Calculated properties

| Formula | Space group | Case | Theory | Remark | Result |
|---|---|---|---|---|---|
| HfTiNbN3 (hafnium titanium niobium nitride) | Imm2 | - | DFT (r2SCAN) | - | density of states within about 0.2 eV of the Fermi level 0.350 states/eV per atom |
| NbSeS | P-1 | - | hybrid DFT (HSE06) | - | calculated band gap 0.0 eV |
| WTeMoO9 | Amm2 | - | RPBE | doubtful: it includes the strain energy of another functional's geometry | energy of mixing from W2MoO9 and Te2MoO9 in the Cmmm structure -19.13 meV/atom |
| HfTa2Si6 (hafnium tantalum silicide) | C222 | (001) facet, 13.3 Å film | DFT-PBEsol | - | work function 4.3 eV |
| InGa3P2Sb2 | Fmm2 | - | DFT-PBEsol | - | energy of mixing from Ga2PSb and In2PSb in the P-4m2 structure 8.647 meV/atom |
| Sb3As | R-3m | Vac(Sb)^{0} center, under +1.5% of biaxial strain in the (0001) plane, 32-atom cell, As-rich | optB88-vdW | doubtful: it includes the strain energy of another functional's geometry | formation energy 1.4 eV |
| L21 Ni2MnSn | - | (110) facet, 6.3 Å film | DFT-PBE | - | density of states within about 0.2 eV of the Fermi level 0.589 states/eV per atom; spin polarisation near the Fermi level -11.11 %; largest spin moment on one atom 3.840 μB |
| HfZr2SiO8 | I-4 | Si(Zr)^{0} center (8-fold site), 24-atom cell, from the pure elements | DFT-PBEsol | doubtful | formation energy 6.2 eV |